Calculated properties

PBE gives RuRhNi2 [P3m1] a magnetic moment per atom of 0.1 μB/atom.
LAK predicts that a sheet of SnSiCS (two layers, parallel, Sn over Sn) (remark: doubtful) has an ionization potential (IP) of 3.3 eV.
PBEsol predicts that Ca2PbSn5 [Pmmm] has a DOS near EF (about ±0.4 eV) of 0.426 states/eV per atom.
PBE gives ScNb [P-6m2] (1 + 1 superlattice) a mass per unit volume of 5.564 g/cm3, an average distance from each atom to its closest neighbor of 3.066 Å, an a-axis lattice constant of 3.066 Å, a length of lattice vector c of 5.053 Å, an average bond length from Sc to its 12 closest atoms of 3.076 Å and an average bond length from Nb to its 12 closest atoms of 3.076 Å.